First-principles data

Within GGA-PBE, the (0001) surface of hcp Gd [P63/mmc] (8.7 Å film) is found to have an average distance from each atom to its closest neighbor of 3.525 Å, a slab thickness between the outermost nuclei of 5.658 Å and a minimum distance between any two atoms of 3.525 Å. Within rev-vdW-DF2, TaWS3Se [P3m1] is found to have a density of states within about 0.4 eV of the Fermi energy of 0.358 states/eV per atom. A (001) slab of Ni3In2Sb2 [C2/m] (9.9 Å thick layer) was studied in r²SCAN, where its density of states within about 0.2 eV of the Fermi energy equals 0.420 states/eV per atom. A neutral Bi-on-Sb antisite in a sheet of BiSbTe3 (20-atom cell, from the pure elements) was studied in GGA-PBEsol, where its ΔEf equals -0.23 eV. A (100) slab of TiMo [Cmmm] (14.3 Å thick layer) was studied in DFT-LDA, where its density of states within about 0.2 eV of the Fermi energy equals 1.191 states/eV per atom. Within GGA-PBE, a (100) slab of MnGaGe [P4/nmm] (9.9 Å thick layer) is found to have a density of states within about 0.2 eV of the Fermi energy of 0.458 states/eV per atom and a highest spin moment of any atom of 2.664 Bohr magnetons. Within GGA-PBEsol, the B_i[0] defect in ruthenium oxide [P42/mnm] (cell size N_atoms = 24) is found to have a density of states within about 0.4 eV of the Fermi energy of 0.533 states/eV per atom. Within DFT-LDA, the (11-20) surface of Nb2CO [P-6m2] (6.0 Å film) (remark: doubtful: it includes the strain energy of another functional's geometry) is found to have a surface energy per unit area of 3.00 J m-2. The (10-10) surface of NaLi2H3 [P-3m1] (13.1 Å film) was studied in GGA-PBEsol, where its surface energy per unit area equals 0.75 J m-2. Within GGA-PBEsol, the (10-10) surface of InAlO3 [P63/mmc] (5.6 Å film) is found to have an average distance from each atom to its closest neighbor of 1.894 Å, a slab thickness between the outermost nuclei of 4.648 Å and a minimum distance between any two atoms of 1.744 Å. Sc3In2N5 [C2/m] was studied in PET-OMat-S+D3(BJ) (machine-learned potential), where its enthalpy of formation equals -1.20 eV/atom. TaNbVN3 [P3m1] was studied in r²SCAN (remark: doubtful: it includes the strain energy of another functional's geometry), where its enthalpy of formation equals -1.27 eV/atom. The Sc_Si[0] defect in Sc4Ir7Si6 [Im-3m] (cell size N_atoms = 34) was studied in GGA-PBE, where its density of states within about 0.4 eV of the Fermi energy equals 0.445 states/eV per atom. A (001) slab of rock-salt silver(I) chloride (8.2 Å thick layer) was studied in GGA-PBE, where its EA equals 4.37 eV. Experiment gives AgCl (Fm-3m) an electron affinity of 3 eV. Zn2SnSiO6 [Cm] was studied in GGA-PBE, where its electron band mass equals 0.29 m₀. A (110) slab of BaMg2Tl [Fm-3m] (5.4 Å thick layer) was studied in GGA-PBEsol, where its average distance from each atom to its closest neighbor equals 3.179 Å, its slab thickness between the outermost nuclei equals 4.578 Å and its minimum distance between any two atoms equals 3.040 Å.